We ran revPBE+D3 on In<sub>6</sub>P<sub>2</sub>As<sub>2</sub>BiSb (C2) (remark: doubtful: it includes the strain energy of another functional's geometry) and found that its enthalpy of mixing ΔH<sub>mix</sub> from the Imm2 end members In<sub>3</sub>PAsSb and In<sub>3</sub>PAsBi is 0.736 meV per atom.